Computed values

DD-RSH-CAM predicts that Zn at the Ge position (ZnGe) in tetragonal ordered Ge0.25Si0.75 (P-4m2) (an ordered alloy) (remark: this charge state isn't settled) has a nearest-neighbor Zn-Si distance (charge state +1) of 2.42 Å and a Δr(Zn) from the lattice site, q = +1 of 0.01 Å.

PBEsol on HSE06 geometries predicts that Os on In's site in bixbyite In2O3 (Ia-3) (charge +1, spin 1, on the In site with 6 O at a mean 2.18 Å, about Ci symmetry, nucleus: In with 6 O at 2.11 to 2.22 Å, 3.83 Å from the atom with the most spin, mean of 2 alike) has a NQCC of ¹¹⁵In of -136 MHz and a Voronoi atomic spin population ρ of 0.004 electrons.